DFT results

rev-vdW-DF2 run on the reaction TiCpCl2* → TiCpCl* + Cl* on Si/Ti-terminated Ti5Si3(0001) (remark: the program warned about an electronic state) finished: length of the breaking Ti-Cl bond in the transition state = 3.27 angstrom, abs(ν_imag) at the TS, rigid slab = 96 cm^-1, Bader charge on the adsorbate in the transition state (net) = -1.24 e, ZPVE correction to the forward barrier height = -0.06 eV